derived from a search for surface states (r2SCAN) gives perovskite calcium hafnate (remark: may differ on a face or cut of like energy) a surface band gap as a percentage of the bulk gap at the semi-local level of 69 %.
derived from a search for surface states (r2SCAN) predicts that ZnAlAsS in Pmn21 has a surface band gap as a percentage of the bulk gap at the semi-local level of 97 %.
derived from a search for surface states (r2SCAN) gives SrSeO3 in P21/m (remark: may differ on a face or cut of like energy) a surface band gap as a percentage of the bulk gap at the semi-local level of 99 %.
derived from a search for surface states (r2SCAN) gives TlAsO3 in R-3 a surface band gap as a percentage of the bulk gap at the semi-local level of 100 %.
derived from a search for surface states (r2SCAN) gives CdSiN2 in Pna21 a surface band gap as a percentage of the bulk gap at the semi-local level of 76 %.
derived from a search for surface states (r2SCAN+rVV10) gives MgGeP2 in I-42d (remark: may differ on a face or cut of like energy) a surface band gap as a percentage of the bulk gap at the semi-local level of 70 %.
derived from a search for surface states (r2SCAN) predicts that BeGa2S4 in I-42m has a surface band gap as a percentage of the bulk gap at the semi-local level of 94 %.
derived from a search for surface states (r2SCAN) predicts that InAsO3 in R3m (remark: may differ on a face or cut of like energy; a learned potential puts a cut that couldn't be used 0.08 J/m² lower) has a surface band gap as a percentage of the bulk gap at the semi-local level of 91 %.